- Y6Ni2In [Immm]: r²SCAN orbital-resolved DOS at EF for Y 4d (eV⁻¹ per Y atom) 0.87, orbital-resolved DOS at EF for Ni 3d (eV⁻¹ per Ni atom) 0.34, orbital-resolved DOS at EF for In 5s (eV⁻¹ per In atom) 0.028, orbital-resolved DOS at EF for In 5p (eV⁻¹ per In atom) 0.27